Calculated properties

At the PET-OMat-S (machine-learned potential) level, Ba2AuN (R-3m) (remark: without LO-TO splitting) shows a highest zone-center phonon frequency of 311 cm-1.

According to DFT-r2SCAN, HfSn3O8 (C2/m) (remark: without LO-TO splitting) has a highest zone-center phonon frequency of 775 cm-1.

At the DFT-r2SCAN level, Ti3NiN (Cmcm) (remark: without LO-TO splitting) shows a highest zone-center phonon frequency of 572 cm-1.

At the DFT-PBEsol level, Sc4C2SbTe (P-6m2) (remark: without LO-TO splitting) shows a highest zone-center phonon frequency of 514 cm-1.